First-principles data

When MgLaCaSbO₆ [P2₁, #4] is calculated with r2SCANh, the magnetic moment per atom is 0.00 μB/atom.